With PBEsol, we obtain for AlCoMn6 (P4/mmm) (remark: doubtful) a DOS near E_F (about ±0.2 eV) of 1.140 states/eV per atom, a degree of spin polarisation around E_F of 28.27 %, a largest on-site spin moment of 1.936 μ_B, a magnetocrystalline anisotropy energy E_MCA (positive favors an easy axis) of 0.009 meV/atom, a K_u of 0.137 MJ/m³ and an orbital moment m_orb of the most strongly magnetic element of 0.010 μ_B.

With GLLB-SC, we obtain for ordered ZnS0.5Se0.25Te0.25 (P3m1) (-1% [0001] uniaxial strain) a hole effective mass (harmonic mean over directions) of 0.319 m_0.